DFT results

Crystal & Symmetry & Case & Functional & Remark & Result \\
\hline
2-atom W cluster on Ru(0001), with a full layer of H in fcc hollows & - & lowest-energy configuration found, surface reaction allowed & r²SCAN+rVV10 & this method missed its lab check; it reacts with the surface, and a lower structure may well be missing & energy gain per atom on clustering of isolated adatoms (positive if clustering is favorable) 0.92 eV; energy per atom relative to the bulk metal 2.21 eV; per-atom atomization energy of the supported cluster, to free atoms and the bare surface 6.14 eV \\
HfZrO$_{4}$ (hafnium zirconate) & Pc & oxygen–hafnium divacancy, polar orthorhombic phase, Hf and Zr in alternate (001) planes, charge -3, spin 1/2, on the O site with 2 Hf and 1 Zr at a mean 2.11 Å, about C1 symmetry, nucleus: Hf with 6 O at 2.02 to 2.23 Å, 3.54 Å from the atom with the most spin & DFT-HSE06 & hardly checked against measurements for such a metal; the isotropic part lacks core polarization & hafnium-177 hyperfine interaction tensor eigenvalue closest to zero 90.6 MHz; principal component of A(¹⁷⁷Hf) with the second-largest magnitude 95.0 MHz; principal component of A(¹⁷⁷Hf) with the largest absolute value 123 MHz \\
amorphous phase of In-Ga-Zn-O with 4:2:3 cation stoichiometry & - & O atom (neighbours Zn at 2.16 Å (which has 5 O), In at 2.18 Å (5 O), In at 2.20 Å (5 O), In at 2.26 Å (5 O); 2.82 Å from the defect) at an O vacancy (charge +1; the missing O was bonded to 4 In; nearest metals In at 2.2 Å, In at 2.3 Å, In at 2.4 Å, In at 2.5 Å and In at 3.2 Å) & HSE06 on r²SCAN geometries & a learned potential made the glass; it may ionize in a larger cell; this form is never the stable one in HSE06 & spin-up minus spin-down s-electron count in the atomic PAW sphere 0.010 electrons; on-site p spin magnetisation within the PAW radius 0.029 electrons \\
α-quartz silicon(IV) oxide & P3$_{2}$21 & Pd interstitial & r²SCAN with HSE06 band edges & a lower state may be missing; less sure for a partly filled d or f shell; an unsure finite-size correction; the host's gap may be too narrow & transition level ε(2+/+) measured from the VBM 1.24 eV; transition level ε(2+/+) measured down from the CBM 6.56 eV \\
SiH3CH2CHCH2 adsorbed on Co/Si-terminated CoSi(100) & - & - & r²SCAN+rVV10//rev-vdW-DF2 & the same calculation in rev-vdW-DF2 missed its lab check on binding energies; some starts fell apart, so it may be short-lived; the slab's lower magnetic state isn't used & harmonic-oscillator adsorption free energy at 10 Pa, 200 °C -1.10 eV; harmonic-oscillator adsorption free energy at 10 Pa, 300 °C -0.80 eV; harmonic-oscillator adsorption free energy at 10 Pa, 400 °C -0.51 eV \\
GaN (gallium mononitride) & - & Ni interstitial, charge +1, spin 1/2, about Cs symmetry, nucleus: N with 1 Ni at 1.92 Å and 4 Ga at 1.93 to 2.10 Å, 1.92 Å from the atom with the most spin & DFT-HSE06 & - & spin-up minus spin-down p occupation in the atom's PAW sphere 0.044 electrons \\
anatase TiO2 with 1 Zn for Ti and 2 Ta for Ti in 8 formula units & - & lowest arrangement found, stress-free, space group Cm & r²SCAN+rVV10 & not checked against measurements & average Ta bond length 1.972 Å; effective number of nearest neighbors around Ta 5.8; average Ti bond length 1.947 Å; effective number of nearest neighbors around Ti 5.9; average Zn bond length 2.045 Å; effective number of nearest neighbors around Zn 5.5 \\
bare α-Al2O3(0001) & - & surface Al atom (bonded to 3 O, and to C of the adsorbate; 0.4 Å above the adsorbate-free surface's top heavy atom) beside intact adsorbed ZrCp(NMe2)3, coverage 0.73 per nm² & r²SCAN on r²SCAN+rVV10 geometries & partly dissociated, with a bond stretched by over 18%; at best metastable, as a reacted form is lower & atoms-in-molecules (AIM) charge on Al in the ground state 2.45 e; Bader charge of Al with the core hole (hole charge included) 2.77 e \\
InGaZnO$_{4}$ (amorphous) & - & O atom (bonded to 1 In and 3 Ga; 3.16 Å from the defect) at an O vacancy (charge 0; the missing O was bonded to 2 In, 1 Ga and 1 Zn; nearest metals In at 1.8 Å, Zn at 1.9 Å, Ga at 2.2 Å, In at 2.7 Å and Zn at 3.2 Å) & LAK on r²SCAN geometries & such values missed their lab check; a learned potential made the glass & nuclear quadrupole coupling constant C_Q of ¹⁷O -2.76 MHz \\
interfacial carbon interstitial in coincidence-matched RuAl(110)/Ti(0001) & - & Γ = 1/1.26 atoms/nm², 10:18 interface supercell, twisted by 5.3°, Ti lattice strained -2.2% and -4.2% & DFT-PBEsol & not checked against measurements; an idealized interface, with no sites tried inside the Ti & segregation energy for the energetically preferred site, interstitial solute in bulk RuAl as reference (negative = stable segregation) -1.64 eV \\
gas-phase reaction Ti(SiCl3)(NMe2)3 → Ti(NMe2)3 + SiCl3 & - & - & ωB97M(2)//PBE0-D3(BJ) & not checked against measurements & reaction enthalpy for bond cleavage at 298 K 305.5 kJ mol⁻¹ \\
Al-doped wurtzite ZnO with Al on 8.33% of cation sites and charge-compensating vacancies on 4.17% of cation sites & - & no applied stress, one SQS realization with cell contents Zn$_{42}$Al$_{4}$O$_{48}$, uniformly poled (one domain) & r²SCAN+rVV10 & not checked against measurements & elastic stiffness constant C$_{11}$ 195 GPa; elastic stiffness constant C$_{12}$ 117 GPa; elastic stiffness constant C$_{13}$ 103 GPa; elastic stiffness constant C$_{33}$ 199 GPa; elastic stiffness constant C$_{44}$ 37 GPa \\